Calculated properties

Crystal & Symmetry & System & Functional & Change in total supercell magnetisation on introducing a vacancy [μ_B] \\
\hline
rhombohedral CuGeAsTe & R3m & neutral Ge vacancy & r2SCAN & 0.00 \\